- tetragonal LaAu4In2 (I4/mmm, tetragonal): PET-MAD-S 1.6 (machine-learned potential) shear modulus (VRH average) 20.70 GPa, Young's modulus (Voigt–Reuss–Hill average) 57.67 GPa, elastic stiffness constant C11 149.3 GPa, elastic stiffness constant C12 78.21 GPa, elastic stiffness constant C13 57.93 GPa, elastic stiffness constant C33 128.5 GPa
- monoclinic C20H28Br2O4 (P21/c, monoclinic): rVV10 bulk modulus K 13 GPa